Ba2InGa (Amm2) by r²SCAN -> average volume per atom 38 A^3/atom
orthorhombic BaW3O9 (#51) by r2SCAN+U -> average volume per atom 14 A^3/atom